First-principles data

PBEsol gives B$_3$PAsSb (space group Imm2) an electron effective mass of 0.33 m_e.
r2SCAN predicts that Y$_3$Sc$_2$AlN$_6$ (space group Cmmm) has an electron effective mass of 0.26 m_e.
GLLB-SC gives Zn$_3$S$_2$Te (space group P3m1) an electron effective mass of 0.16 m_e.
r2SCAN predicts that Zn$_2$ScNO$_2$ (space group Cmc2$_1$) has an electron effective mass of 0.52 m_e.
mBJ gives PbZnSSe (space group P3m1) an electron effective mass of 0.28 m_e.
SCAN+rVV10 gives GaAlTe3 (space group Cmc21) an electron effective mass of 0.25 m_e.
HSE06 predicts that ordered PbS$_{0.75}$Se$_{0.25}$ (space group C2/m) (remark: doubtful) has an electron effective mass of 0.16 m_e.
LDA gives GaIBr (space group C2/m) an electron effective mass of 0.26 m_e.
PBEsol+D3+SOC predicts that AsSeBr (space group P3m1) has an electron effective mass of 0.53 m_e.
r2SCAN predicts that Cs$_2$Rb$_2$BeAsP (space group R3m) has an electron effective mass of 0.31 m_e.
LDA predicts that MgCd2ZnO4 (space group Pm) has an electron effective mass of 0.14 m_e.
WC gives CdPtH$_6$ (space group R$\bar{3}$) an electron effective mass of 0.35 m_e.